DFT results

r2SCAN+rVV10 predicts that K2HfTe2Cl in #194 (remark: the magnetic order is undecided) has a magnetic moment per atom of 0.0 μB/atom.
Boltzmann equation in PET-MAD, on a structure that the potential relaxed and DFT didn't predicts that CsNaGa2Sb7As in #31 (temperature: 300) has a ratio of coherences' conductivity κ_C to total lattice thermal conductivity at 300 K (Boltzmann equation, machine-learned force field) of 11.38 %, a 4ph share of the total scattering rate of heat-carrying phonons at 300 K (phonon BTE with an ML potential) of 13.5 %, a phonon mean-free-path at a normalised accumulated thermal conductivity of 0.5 at 300 K (Peierls–Boltzmann equation, ML interatomic potential) of 7.8 nm, a MLIP lattice thermal conductivity in the a direction at 300 K from the phonon BTE of 1.54 W/m·K, a lattice thermal conductivity along the b axis at 300 K from the Boltzmann transport equation with a machine-learning potential of 0.33 W/m·K and a c-axis κ_lat at 300 K from Boltzmann transport with a machine-learned force field of 0.33 W/m·K.
HSE06 hybrid DFT gives YMnAsO6 in #149 a theoretical lowest direct bandgap of 4.47 eV.
r2SCAN meta-GGA predicts that AgAuInGaTe3Se in #1 has a theoretical band gap of 0.5 eV.
r2SCAN meta-GGA predicts that the (0001) surface of NbS in P-6m2 has an E_surf of 1.1 J/m2.
AMSET without the carriers' screening of phonons (r2SCAN's bands fitted to HSE06's, with spin-orbit coupling) gives Ag2GeTe3 in #36 (temperature: 600, bands: hse06, carriers: holes, doping: 19) a POP share of the total hole scattering rate at 600 K (pure crystal) of 85 %, an inverse hole lifetime due to polar phonons in the impurity-free crystal at 600 K of 34.5 per ps, an AMSET electrical conductivity at 600 K for a hole concentration of 10¹⁹ cm⁻³ of 93 S/cm and a Seebeck coefficient calculated with AMSET at 600 K and a hole concentration of 10¹⁹ cm⁻³ of 335 uV/K.
HSE06 hybrid DFT gives LiCuSb2Te4 in #160 a theoretical lowest direct bandgap of 0.92 eV.
HSEsol predicts that LiCaBr3Cl2 in #4 has a magnetic moment per atom of 0.0 μB/atom.